{"formula": "tetragonal NaLaRu₂O₆", "sg": "I4̄2m", "case": "+0.8% biaxial strain parallel to (001)", "xc": "PBE", "volume [Å³/atom]": 12.1}
{"formula": "orthorhombic MnFe₂Pt", "sg": "Pmm2", "xc": "PBE", "lattice constant a [Å]": 3.091, "lattice constant b [Å]": 4.164, "lattice constant c [Å]": 8.345, "density [g/cm³]": 11.18, "mean distance to the nearest neighbour [Å]": 2.564, "shortest distance from Fe to its first shell of neighbours [Å]": 2.512}